Simulation summary

When ordered Hf0.5Zr0.5N (P-3m1) (uniaxially strained by +1.5% along [11-20], zero transverse strain) is calculated with r2SCAN, the electronic density of states near the Fermi level (within about 0.2 eV) is 0.257 states/eV per atom, the E_strain is 4.097 meV/atom and the uniaxial stress (+ tensile, − compressive) is 7.681 GPa.
When Ga2Se2Te (R3m) is calculated with r²SCAN+D3(BJ), the electronic density of states near the Fermi level (within about 0.2 eV) is 0.259 states/eV per atom.
We ran TPSS on Au3Ag2Sn (C2/m) and found that its electronic density of states near the Fermi level (within about 0.2 eV) is 0.223 states/eV per atom.
When Ta4GeC3 (P-43m) is calculated with r2SCAN, the electronic density of states near the Fermi level (within about 0.2 eV) is 0.337 states/eV per atom, the Voigt–Reuss–Hill shear modulus is 26.22 GPa, the aggregate Young's modulus Y (VRH) is 75.04 GPa, the single-crystal elastic constant C11 is 262.8 GPa, the single-crystal elastic constant C12 is 141.3 GPa and the single-crystal elastic constant C44 is 13.74 GPa.